DFT results

## Zn$_2$Si$_2$As$_3$P (C2, no. 5)
DFT-r2SCAN results
elastic constant (C44): 64.2 GPa
elastic constant (C55): 45.3 GPa
elastic constant (C66): 67.0 GPa
elastic constant (C15): -16.2 GPa
elastic constant (C25): 2.1 GPa
elastic constant (C35): 14.5 GPa

## Al$_{17}$O$_{21}$N$_3$ (P1, no. 1), n-type carriers
HSE06 + spin-orbit coupling results
Seebeck coefficient at 600 K (doping 1e+18 per cm³): -460 μV/K
Seebeck coefficient at 600 K (doping 1e+19 per cm³): -266 μV/K
Seebeck coefficient at 600 K (doping 1e+20 per cm³): -101 μV/K

## RhTaGe (Pnma, no. 62)
r2SCAN + spin-orbit coupling results
remark: The undoped crystal's own electrons and holes change the coefficient by 10 μV/K or more up to 10²¹ per cm³ at 300 K, up to 10²¹ at 600 K and up to 10²¹ at 900 K, and the second set's often at heavier doping and lower temperature too. Those values hang on the overlap, and on giving electrons and holes the same relaxation time. HSE06 gives these bands no gap
undoped carriers of each sign (300 K): 3.8e+20 per cm³
undoped carriers of each sign (600 K): 5.3e+20 per cm³
undoped carriers of each sign (900 K): 7.8e+20 per cm³

## OsSr$_3$LiO$_6$ (R$\bar{3}$c, no. 167)
DFT-r2SCAN results
mean on site force constant (Li): 32 N/m
mean on site force constant (Sr): 129 N/m
mean on site force constant (Os): 648 N/m
mean on site force constant (O): 169 N/m

## AgPSe$_3$F$_6$ (C2/m, no. 12), n-type carriers
r2SCAN + spin-orbit coupling results
Seebeck coefficient at 900 K (doping 1e+18 per cm³): -738 μV/K
Seebeck coefficient at 900 K (doping 1e+19 per cm³): -540 μV/K
Seebeck coefficient at 900 K (doping 1e+20 per cm³): -342 μV/K
Seebeck coefficient at 900 K (doping 1e+21 per cm³): -152 μV/K

## Pb$_2$OClF (Cmme, no. 67), temperature: 300 K
DFT-r2SCAN results
frequency below which heat is carried (50%): 38 cm-1
frequency below which heat is carried (90%): 254 cm-1

## SnCd$_2$SiAs$_4$ (I$\bar{4}$2m, no. 121)
r2SCAN+rVV10 results
vibrational free energy (50 K): 30 meV/atom
vibrational free energy (100 K): 25 meV/atom
vibrational free energy (200 K): 2 meV/atom
vibrational free energy (298 K): -30 meV/atom
vibrational free energy (600 K): -174 meV/atom
vibrational free energy (1000 K): -424 meV/atom

## TaMnLaSrO$_6$ (Pc, no. 7)
r2SCAN+U results
energy above hull: 0.0 meV/atom
density: 6.99 g/cm³
formation energy with spin-orbit coupling: -3.269 eV/atom

## CaFe$_3$O$_{13}$P$_3$ (P2$_1$/m, no. 11)
r2SCAN+U results
energy above hull: 0.0 meV/atom
density: 3.52 g/cm³

## GaGeS (R$\bar{3}$m, no. 166), n-type carriers
r2SCAN + spin-orbit coupling results
remark: The undoped crystal's own electrons and holes change the coefficient by 10 μV/K or more up to 10¹⁸ per cm³ at 600 K and up to 10¹⁹ at 900 K, and the second set's often at heavier doping and lower temperature too. Those values hang on the gap, and on giving electrons and holes the same relaxation time. r2SCAN usually makes a gap too narrow. HSE06 gives these bands a gap of 0.67 eV
highest power factor over relaxation time (300 K): 4.7 ×10¹⁰ W/(m K² s)
highest power factor over relaxation time (600 K): 20 ×10¹⁰ W/(m K² s)
highest power factor over relaxation time (900 K): 41 ×10¹⁰ W/(m K² s)

## Ag$_4$Y$_3$Ge$_4$ (Immm, no. 71)
DFT-r2SCAN results
plasma energy (a): 3.8 eV
plasma energy (b): 2.8 eV
plasma energy (c): 2.2 eV

## NbS2Cl2 (C2/m)
DFT-HSE06 results
electronic permittivity: 4.93
refractive index: 2.22
birefringence: 0.406
reflectance below the gap: 0.144
electronic polarisability: 14.7 Å³ per formula unit